First-principles data

4H-silicon carbide [No. 186], C self-interstitial adjacent to Mg replacing Si, most stable configuration of each charge state
functional: HSE
remark: not checked against measurements
relaxation volume in charge state -1 with the Fermi level at the valence band maximum: 17.6 Å³
defect relaxation volume in charge state -1 at E$_{F}$ = E$_{CBM}$: 17.3 Å³
strain derivative of the defect formation energy, dE_f/dε, for biaxial tension in the (001) plane, q = -1, E$_{F}$ at the VBM: -490 meV/%
lowest slope of formation energy vs. tensile strain among defect orientations, uniaxial stress along [100], charge -1, Fermi level at the valence band maximum: -336 meV/%
upper limit over orientations of the formation energy vs. tensile strain slope, uniaxial stress along [100], charge -1, Fermi energy at the valence band edge: -123 meV/%

alpha-aluminum oxide, O vacancy defect adjacent to Zn replacing Al, most stable configuration of each charge state
functional: DD-r2SCAN
remark: not checked against measurements
relaxation volume in charge state -1 with the Fermi level at the valence band maximum: 2.8 Å³
defect relaxation volume in charge state -1 at E$_{F}$ = E$_{CBM}$: -5.3 Å³
strain derivative of the defect formation energy, dE_f/dε, for biaxial tension in the (001) plane, q = -1, E$_{F}$ at the VBM: -146 meV/%
lowest slope of formation energy vs. tensile strain among defect orientations, uniaxial stress along [100], charge -1, Fermi level at the valence band maximum: -83 meV/%
upper limit over orientations of the formation energy vs. tensile strain slope, uniaxial stress along [100], charge -1, Fermi energy at the valence band edge: -16 meV/%

rutile stannic oxide [No. 136], Ca replacing Sn, most stable configuration of each charge state
functional: HSEsol
remark: not checked against measurements
defect relaxation volume for q = 0: 12.0 Å³

wurtzite aluminum nitride [No. 186], S replacing N adjacent to Mg replacing Al, most stable configuration of each charge state
functional: DD-r2SCAN
remark: not checked against measurements
defect relaxation volume for q = 0: 16.0 Å³
slope of the defect formation energy versus biaxial strain in the (001) plane (tensile positive) for charge state 0: -378 meV/%
strain derivative of the defect formation energy under uniaxial tension along [100], charge state 0: -135 meV/%

diamond-cubic germanium [No. 227], Ga–vacancy pair, most stable configuration of each charge state
functional: r²SCAN
remark: the spin is unsure
relaxation volume in charge state -1 with the Fermi level at the valence band maximum: -12.7 Å³
defect relaxation volume in charge state -1 at E$_{F}$ = E$_{CBM}$: -20.1 Å³
strain derivative of the defect formation energy, dE_f/dε, for biaxial tension in the (001) plane, q = -1, E$_{F}$ at the VBM: 74 meV/%
lowest slope of formation energy vs. tensile strain among defect orientations, uniaxial stress along [110], charge -1, Fermi level at the valence band maximum: 24 meV/%
upper limit over orientations of the formation energy vs. tensile strain slope, uniaxial stress along [110], charge -1, Fermi energy at the valence band edge: 48 meV/%

cubic yttria, Zr replacing Y adjacent to F replacing O, most stable configuration of each charge state
functional: DD-r2SCAN
remark: not checked against measurements
relaxation volume in charge state -1 with the Fermi level at the valence band maximum: 3.5 Å³
defect relaxation volume in charge state -1 at E$_{F}$ = E$_{CBM}$: -1.1 Å³

wurtzite zinc(II) oxide [No. 186], Zn vacancy defect adjacent to S replacing O, most stable configuration of each charge state
functional: r²SCAN
remark: not checked against measurements
defect relaxation volume for q = 0: 3.0 Å³
slope of the defect formation energy versus biaxial strain in the (001) plane (tensile positive) for charge state 0: -77 meV/%
rate of change of the formation energy with uniaxial-stress tensile strain along [100], q = 0, lowest value over orientations: -33 meV/%
maximum ∂E$_{form}$/∂ε over orientations, uniaxial tension along [100] with lateral relaxation, charge state 0: -14 meV/%

alpha-quartz silicon dioxide [No. 154], Li interstitial adjacent to Al replacing Si, most stable configuration of each charge state
functional: DD-r2SCAN
remark: not checked against measurements
defect relaxation volume for q = 0: 15.2 Å³
slope of the defect formation energy versus biaxial strain in the (001) plane (tensile positive) for charge state 0: -78 meV/%
rate of change of the formation energy with uniaxial-stress tensile strain along [100], q = 0, lowest value over orientations: -44 meV/%
maximum ∂E$_{form}$/∂ε over orientations, uniaxial tension along [100] with lateral relaxation, charge state 0: -12 meV/%

diamond cubic silicon [No. 227], Sb on a lattice site adjacent to Pt on a lattice site, most stable configuration of each charge state
functional: r²SCAN
remark: the spin is unsure
defect relaxation volume for q = 0: 10.8 Å³
(dE_f/dε_∥)_min over orientations, (001) biaxial strain, tension positive, q = 0: -150 meV/%
biaxial strain coefficient of the defect formation energy ((001) plane, tensile positive), highest value over all orientations, charge state 0: -49 meV/%
rate of change of the formation energy with uniaxial-stress tensile strain along [110], q = 0, lowest value over orientations: -96 meV/%
maximum ∂E$_{form}$/∂ε over orientations, uniaxial tension along [110] with lateral relaxation, charge state 0: 27 meV/%

ordered Hf$_{0.5}$Zr$_{0.5}$O$_{2}$ [No. 7], Zr vacancy defect adjacent to Ta replacing Hf, alloy with ordered site occupancies, energetically preferred defect structure taken separately for each charge
functional: DD-r2SCAN
remark: not checked against measurements
relaxation volume in charge state -1 with the Fermi level at the valence band maximum: 1.0 Å³
defect relaxation volume in charge state -1 at E$_{F}$ = E$_{CBM}$: -1.2 Å³
strain derivative of the defect formation energy, dE_f/dε, for biaxial tension in the (001) plane, q = -1, E$_{F}$ at the VBM: 117 meV/%
formation energy strain slope, uniaxial tension ∥ [100], q = -1, E$_{F}$ − E$_{VBM}$ = 0: 87 meV/%

baddeleyite-type hafnia, N interstitial adjacent to Sn replacing Hf, most stable configuration of each charge state
functional: DD-r2SCAN
remark: not checked against measurements
defect relaxation volume for q = 0: 1.2 Å³